DFT-r2SCAN run on AgZn2AlS4 (space group I-42m) (remark: doubtful) finished: lattice thermal conductivity across the c axis at 300 K = 4.850 W/(m K)
DFT-r2SCAN run on β-cristobalite silica (space group I-42d), under +2.4% shear between [110] and [001] (remark: doubtful: two programs disagree under PBEsol) finished: lattice thermal conductivity across the c axis at 300 K = 11.38 W/(m K), lattice thermal conductivity along the c axis at 300 K = 10.43 W/(m K), mean lattice thermal conductivity at 300 K with a single isotope of each element = 11.08 W/(m K) [experimental value: unstrained SiO2 (low quartz, P3121): thermal conductivity = 6 W/(m K) (single crystal, in the basal plane, 298 K); unstrained SiO2 (quartz, P3121): thermal conductivity = 11 W/(m K) (single crystal, along c, 273 to 290 K)]
DFT-PBEsol run on InGa4Al2Sb7 (space group R3m) (remark: doubtful) finished: lattice thermal conductivity across the c axis at 300 K = 14.59 W/(m K), lattice thermal conductivity along the c axis at 300 K = 9.746 W/(m K)
DFT-r2SCAN run on BeCd2Hg3Te6 (space group P3m1) (remark: doubtful) finished: lattice thermal conductivity across the c axis at 300 K = 0.797 W/(m K), lattice thermal conductivity along the c axis at 300 K = 0.651 W/(m K)